Calculated properties

C2NH8Br (P21/m), Ge substituting for N, 1 in 4 by rVV10 → total spin moment ms of the cell 1 Bohr magnetons, largest atomic spin magnetic moment 0.198 Bohr magnetons
RhCo4 (R-3m), (0001) surface, 10.1 Å film by DFT-r2SCAN → net magnetization 1.56 Bohr magnetons per atom